Computed values

With HSE, we obtain for MgZnNiTi3O9 (space group P3, #143) a sizes of the largest moments within atomic spheres (Ni) of 1.71 μB. Calculations on PbO2 (space group P2_1/m, #11) with HSE yield a sizes of the largest moments within atomic spheres (O) of 0.60 μB. Calculations on Ba2Ti2O5 (space group P4/mmm, #123) with HSE yield a sizes of the largest moments within atomic spheres (Ti) of 0.34 μB. With HSE, we obtain for Mg3VCl8 (space group R-3m, #166) a sizes of the largest moments within atomic spheres (V) of 2.50 μB.